First-principles data

Within PBEsol, Sb substituting for Sn in Mg3CdSn2O8 (space group C2/m) (1 in 4) is found to have an energy of substitution of 1.70 eV. Within HSE06, the (110) surface of Ta2Se3 (space group P21/m) (11.9 Å film) is found to have a theoretical minimum vertical band gap of 0.305 eV. Within SevenNet-l3i5 (machine-learned potential), Zr_Sc in ScPdIn5 (space group P4/mmm) (1 in every 4 substituted) is found to have an energy of substitution of 0.32 eV. Within HSE06, P_S in KScS2 (space group R-3m) (1 in every 14 substituted) is found to have a theoretical maximum gap around the Fermi energy of 1.294 eV, a theoretical HOMO-LUMO energy gap ΔEHL of 0.877 eV, a total spin moment per cell of 1 μ_B and a max. atomic spin moment ms of 0.505 μ_B. Se_Ge^{0} in Mg2GeSe4 (space group I-42m) (calculated in a cell of 35 atoms) was studied in r2SCAN, where its mean outward NN displacement Δr around the defect equals 0.172 Å and its max. displacement of host atoms equals 0.192 Å. Within PBEsol, Ni4Au3 (space group I4/mmm) is found to have a density of states N(E) averaged over approximately EF ± 0.2 eV of 1.230 states/eV per atom, a spin polarization ratio near the Fermi energy of -68.29 % and a max. atomic spin moment ms of 0.533 μ_B. S substituting for Br in Li2ClBr (space group P-4m2) (1 in 8) was studied in HSE06, where its theoretical maximum gap around the Fermi energy equals 4.091 eV, its theoretical HOMO-LUMO energy gap ΔEHL equals 1.431 eV, its total spin moment per cell equals 1 μ_B and its max. atomic spin moment ms equals 0.504 μ_B. Within HSE06, a nanosheet of MnAsSe4 (space group C2/m) (2-layer stack) is found to have a magnetization M of 0.39 Bohr magnetons per atom. Within PBEsol, Sc2SbBi (space group Pbcm) is found to have a V/N of 25.9 A^3/atom. Within optB88-vdW, Sc_Zr (8-fold site) in Zr5Ge4 (space group P6_3/mcm) (1 in every 20 substituted) is found to have a density of states N(E) averaged over approximately EF ± 0.4 eV of 0.582 states/eV per atom. A neutral Ba vacancy in BaInO3 (space group Pm-3m) (35-atom cell, from the pure elements) was studied in MACE-MPA-0 (machine-learned potential), where its E_form equals 8.37 eV. Within r2SCAN+D3(BJ), an α-silver metavanadate(001) slab (space group C2/c) (7.9 Å slab) is found to have a theoretical E_gap of 2.06 eV. Within PBEsol, a (100)-oriented film of Ti3PdAl2 (film thickness ca. 10 Å, Miller indices {110} in the underlying tetragonal lattice, In substitution at the outermost Al positions) is found to have a density of states N(E) averaged over approximately EF ± 0.2 eV of 1.036 states/eV per atom, a spin polarization ratio near the Fermi energy of -5.65 % and a max. atomic spin moment ms of 0.553 μ_B. Hg_Ga in Ni3Zn3Ga (space group R-3m) (1 in every 4 substituted) was studied in SCAN+rVV10, where its density of states N(E) averaged over approximately EF ± 0.4 eV equals 0.431 states/eV per atom. Within r2SCAN+D4, V_Al^{0} in ordered CaGa0.5Al0.5 (space group Cmcm) (32 atoms per supercell, pure elements as reference) is found to have an E_form of 1.34 eV. Within r2SCAN, V_Pd^{0} (site 1 of 2) in Pd3NiS4 (space group P4_2/m) (calculated in a cell of 32 atoms) is found to have a mean outward NN displacement Δr around the defect of 0.022 Å and a max. displacement of host atoms of 0.036 Å.